{"compound": "SrTi2N3", "space_group": "Immm", "system": "(001) face", "method": "DFT (PBEsol)", "E_surf [J/m²]": 1.51}